DFT results

An O atom (neighbours Ga at 1.89 Å (which has 4 O), Ga at 2.08 Å (5 O), In at 2.27 Å (6 O), In at 2.31 Å (4 O); 2.75 Å from the defect) at an O vacancy holding one H (charge 0; as H on metal; the missing O was bonded to 1 In, 1 Ga and 1 Zn; nearest metals Ga at 1.8 Å, Zn at 2.1 Å, In at 2.5 Å, Zn at 2.7 Å and Zn at 3.2 Å) in amorphous InGaZnO4 was studied in r2SCAN meta-GGA (remark: not checked against measurements; a learned potential made the glass; it may ionize in a larger cell; this form is never the stable one in HSE06), where its isotropic ¹⁷O hyperfine constant a_iso equals -81.0 MHz, its ¹⁷O hyperfine coupling Axx (smallest-magnitude principal value) equals -72.0 MHz, its ¹⁷O HFC tensor principal value of intermediate magnitude equals -72.0 MHz and its principal ¹⁷O hyperfine coupling constant of largest magnitude equals -99.0 MHz.